DFT results

We ran HISS on N_O with added H near the a-Al₂O₃/a-InGa₃Zn₂O₈ interface (distance from interface 1 into the amorphous InGa₃Zn₂O₈: 2.5 Å) (remark: one site in one model; a metastable level in HSE06; the passivant doesn't stay bonded at the defect; includes a wider rearrangement of the stack; an unsure charge correction; the same calculation in HSE06 missed its lab check) and found that its transition level above valence band of amorphous InGa3Zn2O8 (+6/+5) is 2.77 eV and its transition level above valence band of amorphous InGa3Zn2O8 (+5/+4) is 2.53 eV.
When Zn_Hf defect near the interface between amorphous HfO₂ and the amorphous InGa₃Zn₂O₈ beneath it (distance to interface 1 = 1.0 Å, in a-HfO₂, O coordination number 5) is calculated with HSE06 (remark: one site in one model; a metastable level; involves a charge at which the stack's own anions bond to each other; this method missed its lab check), the transition level above valence band of amorphous InGa3Zn2O8 (0/-1) is 2.58 eV, the transition level below conduction band of amorphous InGa3Zn2O8 (0/-1) is 0.28 eV, the transition level above valence band of amorphous HfO2 (0/-1) is 2.03 eV and the transition level below conduction band of amorphous HfO2 (0/-1) is 3.53 eV.